Simulation summary

We ran r2SCAN on cubic BN (F-43m) doped with S on 3.12% of the N sites (2.7×10²¹ cm⁻³) (periodic array of neutral dopants, at the undoped r2SCAN lattice, no spin-orbit coupling) (remark: the same calculation in HSE06 missed its lab check) and found that its Fermi energy referenced to the VBM is 5.436 eV, its optical effective mass of the conduction electrons is 0.462 m_0 and its intraband plasma frequency is 2.82 eV.
When AlAs (F-43m) with Se on 6.25% of the As sites (1.4×10²¹ cm⁻³) (periodic array of neutral dopants, at the undoped r2SCAN lattice, no spin-orbit coupling) is calculated with TASK on r2SCAN geometries (remark: the same calculation in HSE06 missed its lab check), the Fermi energy referenced to the VBM is 2.959 eV, the optical effective mass of the conduction electrons is 0.407 m_0 and the intraband plasma frequency is 2.15 eV.
We ran r2SCAN on cubic SrTiO3 (Pm-3m) doped with Y on 6.25% of the Sr sites (1.0×10²¹ cm⁻³) (periodic array of neutral dopants, at the undoped r2SCAN lattice, no spin-orbit coupling) (remark: the same calculation in HSE06 missed its lab check; forms that distort the whole host were lower) and found that its Fermi energy referenced to the VBM is 2.536 eV, its optical effective mass of the conduction electrons is 0.751 m_0 and its intraband plasma frequency is 1.39 eV.
When cubic SrTiO3 (Pm-3m) doped with La on 6.25% of the Sr sites (1.0×10²¹ cm⁻³) (periodic array of neutral dopants, at the undoped r2SCAN lattice, no spin-orbit coupling) is calculated with LAK on r2SCAN geometries (remark: the same calculation in HSE06 missed its lab check; forms that distort the whole host were lower), the Fermi energy referenced to the VBM is 2.758 eV, the optical effective mass of the conduction electrons is 0.782 m_0 and the intraband plasma frequency is 1.36 eV.
We ran r2SCAN on MgZnO2 (Pmc2₁) with 3.12% Zr on the Mg site, 6.6×10²⁰ Zr atoms/cm³ (ordered alloy, periodic array of neutral dopants, at the undoped r2SCAN lattice, no spin-orbit coupling) (remark: the same calculation in HSE06 missed its lab check) and found that its Fermi energy referenced to the VBM is 3.681 eV, its increase in the optical gap ΔEg,opt is 1.036 eV, its optical effective mass of the conduction electrons is 0.507 m_0 and its intraband plasma frequency is 1.90 eV.
When heavily doped AlAs (F-43m) with 3.12% substitution of Al by Si ([Si] = 6.8×10²⁰ cm⁻³) (periodic array of neutral dopants, at the undoped r2SCAN lattice, no spin-orbit coupling) is calculated with r2SCAN (remark: the same calculation in HSE06 missed its lab check), the Fermi energy referenced to the VBM is 2.071 eV, the optical effective mass of the conduction electrons is 0.453 m_0 and the intraband plasma frequency is 1.44 eV.
When Si3Ge (P-4m2) doped with antimony to 1.9×10²⁰ cm⁻³ (1.56% of the germanium sites) (ordered alloy, periodic array of neutral dopants, at the undoped r2SCAN lattice, no spin-orbit coupling) is calculated with LAK on r2SCAN geometries (remark: the same calculation in HSE06 missed its lab check; the sampled k-points may miss some valleys), the Fermi energy referenced to the VBM is 1.107 eV, the optical effective mass of the conduction electrons is 0.444 m_0 and the intraband plasma frequency is 0.765 eV.
We ran r2SCAN on hafnium-doped In2O3 (Ia-3) containing 4.8×10²⁰ cm⁻³ of substitutional Hf_In (1.56% of that sublattice) (periodic array of neutral dopants, site beside 6 O, at the undoped r2SCAN lattice, site symmetry 2, no spin-orbit coupling) (remark: the same calculation in HSE06 missed its lab check; another form is close in energy, and other methods may prefer it) and found that its Fermi energy referenced to the VBM is 2.513 eV, its increase in the optical gap ΔEg,opt is 0.875 eV, its optical effective mass of the conduction electrons is 0.334 m_0 and its intraband plasma frequency is 1.40 eV.
When InGaZnO4 (R3m) doped with hafnium to 4.9×10²⁰ atoms/cm³ (4% of the zinc sites) (crystal with Ga and Zn in separate layers, periodic array of neutral dopants, at the undoped r2SCAN lattice, no spin-orbit coupling) is calculated with r2SCAN (remark: the same calculation in HSE06 missed its lab check), the Fermi energy referenced to the VBM is 2.863 eV, the increase in the optical gap ΔEg,opt is 1.121 eV, the optical effective mass of the conduction electrons is 0.413 m_0 and the intraband plasma frequency is 1.81 eV.
When BAs (F-43m) with 6.25% of the As atoms replaced by Se (2.3×10²¹ cm⁻³) (periodic array of neutral dopants, at the undoped r2SCAN lattice, no spin-orbit coupling) is calculated with LAK on r2SCAN geometries (remark: the same calculation in HSE06 missed its lab check), the Fermi energy referenced to the VBM is 2.100 eV, the optical effective mass of the conduction electrons is 0.433 m_0 and the intraband plasma frequency is 2.70 eV.
We ran LAK on r2SCAN geometries on InN (hexagonal, P63mc) with 6.25% Sn occupancy on the In site (2.0×10²¹ cm⁻³) (periodic array of neutral dopants, at the undoped r2SCAN lattice, no spin-orbit coupling) (remark: the same calculation in HSE06 missed its lab check) and found that its Fermi energy referenced to the VBM is 2.240 eV, its increase in the optical gap ΔEg,opt is 2.151 eV, its optical effective mass of the conduction electrons is 0.556 m_0 and its intraband plasma frequency is 2.23 eV.
When MgZnO2 (Pmc21) with Al on 12.5% of the Zn sites (2.6×10²¹ cm⁻³) (ordered alloy, periodic array of neutral dopants, at the undoped r2SCAN lattice, no spin-orbit coupling) is calculated with HSE06 on r2SCAN geometries (remark: this method missed its lab check), the Fermi energy referenced to the VBM is 5.273 eV, the increase in the optical gap ΔEg,opt is 1.457 eV, the optical effective mass of the conduction electrons is 0.554 m_0 and the intraband plasma frequency is 2.57 eV.
When wurtzite CdSe (P63mc) with In on 2.78% of the Cd sites (4.9×10²⁰ cm⁻³) (periodic array of neutral dopants, at the undoped r2SCAN+rVV10 lattice, no spin-orbit coupling) is calculated with r2SCAN (remark: the same calculation in HSE06 missed its lab check), the Fermi energy referenced to the VBM is 2.098 eV, the increase in the optical gap ΔEg,opt is 1.122 eV, the optical effective mass of the conduction electrons is 0.355 m_0 and the intraband plasma frequency is 1.38 eV.
When InGaZnO4 (R3m) doped with boron to 7.7×10²⁰ atoms/cm³ (6.25% of the zinc sites) (crystal with Ga and Zn in separate layers, periodic array of neutral dopants, at the undoped r2SCAN lattice, site symmetry m, no spin-orbit coupling) is calculated with TASK on r2SCAN geometries (remark: the same calculation in HSE06 missed its lab check; another form is close in energy, and other methods may prefer it), the Fermi energy referenced to the VBM is 3.537 eV, the increase in the optical gap ΔEg,opt is 0.869 eV, the optical effective mass of the conduction electrons is 0.405 m_0 and the intraband plasma frequency is 1.62 eV.
We ran LAK on r2SCAN geometries on cubic BN (F-43m) doped with Si on 1.56% of the B sites (1.3×10²¹ cm⁻³) (periodic array of neutral dopants, at the undoped r2SCAN lattice, no spin-orbit coupling) (remark: the same calculation in HSE06 missed its lab check) and found that its Fermi energy referenced to the VBM is 5.839 eV, its optical effective mass of the conduction electrons is 0.428 m_0 and its intraband plasma frequency is 2.07 eV.
When BP (F-43m) with Sn on 6.25% of the B sites (2.7×10²¹ cm⁻³) (periodic array of neutral dopants, at the undoped r2SCAN lattice, no spin-orbit coupling) is calculated with TASK on r2SCAN geometries (remark: the same calculation in HSE06 missed its lab check; the Fermi level is uncertain), the Fermi energy referenced to the VBM is 1.667 eV.
We ran TASK on r2SCAN geometries on GaN (hexagonal, P63mc) with 6.25% Ti occupancy on the Ga site (2.7×10²¹ cm⁻³) (periodic array of neutral dopants, at the undoped r2SCAN lattice, site symmetry m, no spin-orbit coupling) (remark: the same calculation in HSE06 missed its lab check; another form is close in energy, and other methods may prefer it; the band is ill-defined, so it's taken as rigid; dopant states pin the Fermi level, so the carrier count is an estimate) and found that its Fermi energy referenced to the VBM is 3.659 eV and its increase in the optical gap ΔEg,opt is 0.721 eV.
When ZnO (hexagonal, P63mc) with 2.78% As occupancy on the Zn site (1.2×10²¹ cm⁻³) (periodic array of neutral dopants, at the undoped r2SCAN lattice, site symmetry m, no spin-orbit coupling) is calculated with TASK on r2SCAN geometries (remark: the same calculation in HSE06 missed its lab check; another form is close in energy, and other methods may prefer it), the Fermi energy referenced to the VBM is 3.199 eV, the increase in the optical gap ΔEg,opt is 1.272 eV, the optical effective mass of the conduction electrons is 0.500 m_0 and the intraband plasma frequency is 1.80 eV.
When rutile GeO2 (P42/mnm) with H on 2.08% of the O sites (1.5×10²¹ cm⁻³) (periodic array of neutral dopants, at the undoped r2SCAN lattice, no spin-orbit coupling) is calculated with LAK on r2SCAN geometries (remark: the same calculation in HSE06 missed its lab check; the Fermi level is uncertain), the Fermi energy referenced to the VBM is 3.957 eV and the increase in the optical gap ΔEg,opt is 1.326 eV.
We ran r2SCAN on InAlP2 (P-4m2) with Si on 12.5% of the In sites (1.4×10²¹ cm⁻³) (ordered alloy, periodic array of neutral dopants, at the undoped r2SCAN lattice, no spin-orbit coupling) (remark: the same calculation in HSE06 missed its lab check; the Fermi level is uncertain; the sampled k-points may miss some valleys) and found that its Fermi energy referenced to the VBM is 2.200 eV.
We ran LAK on r2SCAN geometries on AlAs (F-43m) with 6.25% of the As atoms replaced by Te (1.4×10²¹ cm⁻³) (periodic array of neutral dopants, at the undoped r2SCAN lattice, no spin-orbit coupling) (remark: the same calculation in HSE06 missed its lab check) and found that its Fermi energy referenced to the VBM is 2.597 eV, its optical effective mass of the conduction electrons is 0.459 m_0 and its intraband plasma frequency is 2.03 eV.